{"compound": "gaseous tetrakis(dimethylamido)tin (Sn(NMe2)4)", "system": "N atom (bonded to 2 C and Sn; one of 4 alike), isolated molecule", "method": "r2SCAN on r2SCAN+rVV10 geometries", "Bader charge of N (ground state) [e]": -1.28, "Bader charge of N (with the core hole, counting its charge) [e]": -1.18}